Simulation summary

## rubidium tetrachloroplatinate(II) (Rb2PtCl4) (P4/mmm), substitutional Au impurity at the Pt site (Au_Pt), site fraction 1/4
PET-OMat-S (machine-learned potential) results
ΔE_sub: 0.6 eV